First-principles data

| Crystal | System | Method | Nuclear quadrupole coupling constant (NQCC) of gallium-69 [MHz] | Quadrupole asymmetry parameter | Atomic spin population (Voronoi partitioning) [electrons] |
|---|---|---|---|---|---|
| GaN | manganese atom occupying a gallium lattice site ($\mathrm{Mn_{Ga}}$), charge +2, spin 1, about C3v symmetry, nucleus: Ga with 4 N at 1.94 to 1.95 Å, 5.51 Å from the atom with the most spin, mean of 3 alike | hybrid DFT (HSE06) | -2.72 | 0.48 | 0.000 |